CaMg<sub>2</sub>Sb<sub>2</sub> (0001)/GaF<sub>3</sub> (01-12) stack, fit 2; r²SCAN+rVV10 with HSE06 band edges; valence band step from GaF<sub>3</sub> to CaMg<sub>2</sub>Sb<sub>2</sub> 7.01 eV; conduction band step from GaF<sub>3</sub> to CaMg<sub>2</sub>Sb<sub>2</sub> 0.427 eV
Pm-3n Cr3Si(110) on Fm-3m TaN(100), fit 2; r²SCAN+rVV10; work of separation W<sub>sep</sub> 4.21 J m⁻²; minimum atom–atom distance between film and substrate 1.98 Å; work function difference (Cr<sub>3</sub>Si minus TaN) 1.10 eV
monolayer BiOCl on ZrSiS; r²SCAN+rVV10 with HSE06 band edges (remark: this method failed a lab check: a barrier's change between two contacts, against spectra); p-SBH 3.37 eV
Cs<sub>2</sub>TeBr<sub>6</sub> (111)/TlI (001) stack; r²SCAN+rVV10 with HSE06 band edges; valence band step from TlI to Cs<sub>2</sub>TeBr<sub>6</sub> -0.982 eV; conduction band step from TlI to Cs<sub>2</sub>TeBr<sub>6</sub> -0.795 eV
Zr2IrZn (Fm-3m); DFT-PBEsol; heat of formation -0.5 eV per atom
GaAs; DFT-HSE06; HSE06 hole complexity factor 1.9; m<sub>h</sub>* in the lightest direction (HSE06) 0.38 m0; largest principal hole effective mass (HSE06) 0.38 m0; minimum vertical separation between the two highest valence bands near the VBM (HSE06) 0.00 eV; assured N<sub>v</sub>*K* for holes (HSE06) 1.9; assured valence-band density of states effective mass at the HSE06 level 0.59 m0
film of MoP (10-10) on Zn (0001); r²SCAN+rVV10; work of separation W<sub>sep</sub> 1.36 J m⁻²; minimum atom–atom distance between film and substrate 2.43 Å; work function difference (MoP minus Zn) 1.15 eV
film of CuAl<sub>2</sub> (110) on LaSeF (10-10), fit 2; r²SCAN+rVV10; minimum atom–atom distance between film and substrate 1.80 Å; interfacial dipole shift 1.00 eV
Fe<sub>3</sub>C (110)/NaMgAs (001) contact; r²SCAN+rVV10 with HSE06 band edges (remark: this method failed a lab check: a barrier's change between two metals on one substrate); n-SBH 0.412 eV; p-SBH 1.34 eV
Ti<sub>7</sub>Al (P-6m2); DFT-r2SCAN; net magnetic moment μ 0.0 μB/atom
NdNbO<sub>4</sub> (22-1)/YOF (0001) stack; r²SCAN+rVV10 with HSE06 band edges (remark: 4f levels left out); valence band step from YOF to NdNbO<sub>4</sub> 0.0122 eV; conduction band step from YOF to NdNbO<sub>4</sub> -1.46 eV
Fm-3m NbN(100) on Fmmm Rb2P3(011); r²SCAN+rVV10 (remark: this method failed a lab check: work of separation); work of separation W<sub>sep</sub> 0.755 J m⁻²
α-In<sub>2</sub>Se<sub>3</sub> monolayer (octahedral In down)/Cr (110); r²SCAN+rVV10 with HSE06 band edges (remark: the sheet didn't stay whole; this method failed a lab check: a barrier's change between two contacts, against spectra); n-SBH 0.455 eV; p-SBH 1.08 eV
film of Pd<sub>2</sub>Si (0001) on VH<sub>2</sub> (111); r²SCAN+rVV10; work of separation W<sub>sep</sub> 2.18 J m⁻²; minimum atom–atom distance between film and substrate 1.82 Å; work function difference (Pd<sub>2</sub>Si minus VH<sub>2</sub>) 0.156 eV
Li2AlF5 (Cmcm); DFT-r2SCAN; average volume per atom 11 Å^3/atom
RuP<sub>2</sub> (010)/hexagonal CuAlO<sub>2</sub> (11-20) stack, fit 3; r²SCAN+rVV10 with HSE06 band edges; valence band step from CuAlO<sub>2</sub> to RuP<sub>2</sub> -0.267 eV; conduction band step from CuAlO<sub>2</sub> to RuP<sub>2</sub> -2.72 eV
bilayer with MoSeTe on top of MgAl<sub>2</sub>S<sub>4</sub>; r²SCAN+rVV10; interface binding energy 14.5 meV Å⁻²; interlayer separation 3.78 Å; dipole-induced potential step at the interface 0.0603 eV
film of Pt (100) on cubic SrZrO<sub>3</sub> (100); r²SCAN+rVV10 (remark: this method failed a lab check: work of separation); work of separation W<sub>sep</sub> 1.80 J m⁻²
film of Zr (10-11) on Ga<sub>4</sub>GeO<sub>8</sub> (001); r²SCAN+rVV10 (remark: this method failed a lab check: work of separation); work of separation W<sub>sep</sub> 3.74 J m⁻²
Au (111)/Si<sub>2</sub>CN<sub>4</sub> (100) contact; r²SCAN+rVV10 with HSE06 band edges (remark: this method failed a lab check: a barrier's change between two metals on one substrate); n-SBH 3.91 eV; p-SBH 1.86 eV
Ta(110) on NaCl(001) (rock salt structure); r²SCAN+rVV10 with HSE06 band edges; n-SBH 2.09 eV
film of CaS (100) on LaOF (100), fit 3; r²SCAN+rVV10; work of separation W<sub>sep</sub> 1.07 J m⁻²; minimum atom–atom distance between film and substrate 2.43 Å; interfacial dipole shift 1.70 eV
film of PrMg (100) on Cu<sub>2</sub>MgSiS<sub>4</sub> (010); r²SCAN+rVV10 (remark: this method failed a lab check: work of separation); work of separation W<sub>sep</sub> 1.69 J m⁻²
film of W<sub>2</sub>B (001) on MoSe<sub>2</sub> (0001); r²SCAN+rVV10 (remark: this method failed a lab check: work of separation); work of separation W<sub>sep</sub> 1.63 J m⁻²
MoN (11-20)/ZrSiO<sub>4</sub> (110) contact; r²SCAN+rVV10 with HSE06 band edges (remark: this method failed a lab check: a barrier's change between two metals on one substrate); n-SBH 1.66 eV; p-SBH 4.83 eV
film of Mo<sub>2</sub>C (010) on Cs<sub>2</sub>P<sub>3</sub> (001); r²SCAN+rVV10 (remark: this method failed a lab check: work of separation); work of separation W<sub>sep</sub> 0.439 J m⁻²
Ag (111)/Ti-terminated Ti<sub>3</sub>AlC<sub>2</sub> (0001) interface; r²SCAN+rVV10; work of separation W<sub>sep</sub> 3.23 J m⁻²; work of adhesion (capped at twice the metal surface energy) 2.48 J m⁻²; wetting angle θ 0 degrees; interface spacing 2.44 Å
Hf<sub>2</sub>S (0001)/SrTe (100) contact, fit 2; r²SCAN+rVV10 with HSE06 band edges (remark: this method failed a lab check: a barrier's change between two metals on one substrate); n-SBH 0.160 eV; p-SBH 2.04 eV
P4/mbm V3B2(201) on F-43m CdS(110); r²SCAN+rVV10 (remark: this method failed a lab check: work of separation); work of separation W<sub>sep</sub> 2.07 J m⁻²
film of ZrSiSe (001) on tetragonal PbTiO<sub>3</sub> (100); r²SCAN+rVV10 (remark: this method failed a lab check: work of separation); work of separation W<sub>sep</sub> 0.409 J m⁻²
Fe<sub>12</sub>GaSi<sub>3</sub> (R-3m); DFT-r2SCAN; average volume per atom 11 Å^3/atom
HfS<sub>2</sub> monolayer/Ni (111); r²SCAN+rVV10; rigid work of separation 1.30 J m⁻²; interface distance d 2.02 Å; contact work function 5.03 eV; vacuum-level shift ΔE<sub>vac</sub> upon sheet adsorption 0.0845 eV